DFT results

Formula  Case  Method  Remark  Transition level above valence band of orthorhombic HfO2 (+2/0) [eV]
an O vacancy near the interface of orthorhombic HfO2(100) on amorphous SiO2  0.6 Å into the amorphous SiO2 from interface 1, at a site bonded to 1 Hf + 1 Si  r²SCAN  one site in one model; the same calculation in HSE06 missed its lab check  2.66